Within r2SCAN+rVV10, Rb3TbAc2Se6 in C2/m, monoclinic is found to have an electron density of states mass of 1.1 m_e, an effective density of conduction states at 300 K of 3.1e+19 per cm³, a distance to the next conduction band of 0.31 eV, a hole mass of 1.2 m_e, a hole density of states mass of 2.0 m_e and an effective density of valence states at 300 K of 7.2e+19 per cm³.